Calculated properties

diamond cubic Si [Fd-3m], Co at an interstitial site neighboring a substitutional C dopant (Co_i–C_Si), charge 0, C2v symmetry, local vibrational mode: the 3rd highest of 3 found about its light atoms / r²SCAN (remark: further local modes may be missing) / share of the mode's kinetic energy (on the defect's C): 0.80 / share of the mode's kinetic energy (on a Si 1.99 Å from the defect's C, the higher in share of 2 such): 0.06 / share of the mode's kinetic energy (on a Si 1.99 Å from the defect's C, the lower in share of 2 such): 0.06 / share of the mode's kinetic energy (on a Si 1.98 Å from the defect's C, the higher in share of 2 such): 0.03 / share of the mode's kinetic energy (on a Si 1.98 Å from the defect's C, the lower in share of 2 such): 0.02 / angle of the motion from a ⟨110⟩ direction (for the defect's C): 0 degrees
baddeleyite-type HfO2, N at an interstitial site neighboring a substitutional Si impurity at the Hf site (N_i–Si_Hf), charge +3, C1 symmetry, local vibrational mode: the 4th highest of 4 / r²SCAN (remark: may lie within the host's longitudinal optical band) / share of the mode's kinetic energy (on the defect's N): 0.04
4H-CSi [P6_3mc], F at an interstitial site neighboring F at an interstitial site (F_i–F_i), 4H polytype, charge 0, C1 symmetry, local vibrational mode: the highest of 2, mainly a stretch of Si-F, in a phonon gap / r²SCAN / share of the mode's kinetic energy (on a nearby C): 0.31 / share of the mode's kinetic energy (on the defect's F nearest to C): 0.29 / share of the mode's kinetic energy (on a Si 1.67 Å from the defect's F): 0.14 / share of the mode's kinetic energy (on the defect's F nearest to Si): 0.03 / angle of the motion from the c axis (for the defect's F nearest to C): 56 degrees
alpha-quartz SiO2 [P3221], C on Si's site next to Ga on Si's site, charge 0, C1 symmetry, local vibrational mode: the 2nd highest of 2 / r²SCAN / share of the mode's kinetic energy (on the defect's C): 0.62 / share of the mode's kinetic energy (on an O 1.30 Å from the defect's C): 0.19 / share of the mode's kinetic energy (on an O 1.31 Å from the defect's C): 0.09 / angle of the motion from the c axis (for the defect's C): 76 degrees
beta-N4Si3, substitutional C impurity at the N site (C_N), charge -1, Cs symmetry, local vibrational mode: the only one / r²SCAN (remark: may lie within the host's longitudinal optical band) / share of the mode's kinetic energy (on the defect's C): 0.74 / share of the mode's kinetic energy (on a Si 1.73 Å from the defect's C): 0.09 / share of the mode's kinetic energy (on a Si 1.74 Å from the defect's C, the higher in share of 2 such): 0.03 / share of the mode's kinetic energy (on a Si 1.74 Å from the defect's C, the lower in share of 2 such): 0.03 / angle of the motion from the c axis (for the defect's C): 90 degrees